a cubic Mg4P6Rh7(111) slab (Im-3m) was studied in learned potential, on a structure that it relaxed and DFT didn't, where its ΔE_C* (MLFF energy and relaxation, not DFT-relaxed) equals 2.81 eV.
a cubic HfPd3(111) slab (Pm-3m) was studied in learned potential, on a structure that it relaxed and DFT didn't, where its ΔE_C* (MLFF energy and relaxation, not DFT-relaxed) equals 3.81 eV, its CH3 adsorption energy from a machine learning potential (structure relaxed with that potential, not DFT) equals 0.47 eV and its C adsorption energy minus CH3 adsorption energy from a machine-learned potential (geometry optimised with that potential, not DFT) equals 3.34 eV.